Crystal  Symmetry  Case  Theory  Remark  Result
IGZO  P2/m, #10  point defect Zn$_{\mathrm{Ga}}$, ordered-cation model, N↑ − N↓ equivalent to 1 μB at q = 0 and 0 μB at q = -1  DD-r2SCAN  such values missed their lab check  reorganization energy in charge state 0, from the optimized geometry of charge state -1 0.90 eV; S$_{HR}$ in charge state 0, from the geometry of charge state -1 27; 1D effective phonon energy ħΩ, charge 0, 0/-1 CCD 27 meV; reorganization energy in charge state -1, from the optimized geometry of charge state 0 1.22 eV; S$_{HR}$ in charge state -1, from the geometry of charge state 0 34; 1D effective phonon energy ħΩ, charge -1, 0/-1 CCD 32 meV
diamond cubic Si  Fd-3m  Bi on Si's site, net spin 0 μB at charge +1 and 1 μB at charge 0  DD-r2SCAN  depends on the cell's size; such values missed their lab check  reorganization energy in charge state +1, from the optimized geometry of charge state 0 0.02 eV; S$_{HR}$ in charge state +1, from the geometry of charge state 0 0.38; 1D effective phonon energy ħΩ, charge +1, +1/0 CCD 40 meV; reorganization energy in charge state 0, from the optimized geometry of charge state +1 0.01 eV; S$_{HR}$ in charge state 0, from the geometry of charge state +1 0.36; 1D effective phonon energy ħΩ, charge 0, +1/0 CCD 38 meV
alpha-quartz silica  P3$_{2}$21, #154  point defect Mg$_{\mathrm{Si}}$, spin magnetic moments of 0 and 1 μB in charge states 0 and -1, respectively  r2SCAN meta-GGA  it has rearranged away from the named sites; the spin is unsure; a lower electronic state was found; such values missed their lab check  reorganization energy in charge state 0, from the optimized geometry of charge state -1 0.63 eV; reorganization energy in charge state -1, from the optimized geometry of charge state 0 5.57 eV
gallium nitride  -  point defect V$_{\mathrm{N}}$, spin magnetic moments of 0 and 1 μB in charge states +3 and +2, respectively  DD-r2SCAN  one charge is never the lowest (negative U); such values missed their lab check  reorganization energy in charge state +3, from the optimized geometry of charge state +2 0.86 eV; S$_{HR}$ in charge state +3, from the geometry of charge state +2 37; 1D effective phonon energy ħΩ, charge +3, +3/+2 CCD 20 meV; reorganization energy in charge state +2, from the optimized geometry of charge state +3 0.95 eV; S$_{HR}$ in charge state +2, from the geometry of charge state +3 37; 1D effective phonon energy ħΩ, charge +2, +3/+2 CCD 23 meV